DFT results

When the (010) surface of In3Al2P5 in C2/m (7.5 Å film) is calculated with PET-MAD-S 1.6 (machine-learned potential), the surface energy σ is 0.74 J/m². When a (010)-oriented surface of Ca4PBr5 in C2/m (slab thickness = 8.3 Å) is calculated with DFT-HSE06, the surface energy σ is 0.49 J/m². When a (11-20)-oriented surface of ordered AlP0.4Sb0.6 in R3m (slab thickness = 4.2 Å) is calculated with rMS-RPBEl (remark: doubtful: it includes the strain energy of another functional's geometry), the surface energy σ is 0.43 J/m². We ran MACE-MPA-0+D3(BJ) (machine-learned potential) on a (11-20)-oriented surface of Cu2ScYO4 in P-3m1 (slab thickness = 8.4 Å) and found that its surface energy σ is 1.22 J/m². When a (010)-oriented surface of HgCd2S3 in Cmc2_1 (slab thickness = 3.6 Å) is calculated with DFT-PBEsol, the surface energy σ is 0.27 J/m². We ran DFT-HSE06 on the (11-20) surface of Cs2NaMnH6 in P-3m1 (9.3 Å film) and found that its surface energy σ is 0.23 J/m². We ran DFT-r2SCAN on a (001)-oriented surface of GaIrY in Pnma (slab thickness = 7.7 Å) and found that its surface energy σ is 1.57 J/m². We ran SevenNet-0 (machine-learned potential) on a (11-20)-oriented surface of ScYLa2 in R3m (slab thickness = 3.5 Å) and found that its surface energy σ is 0.68 J/m².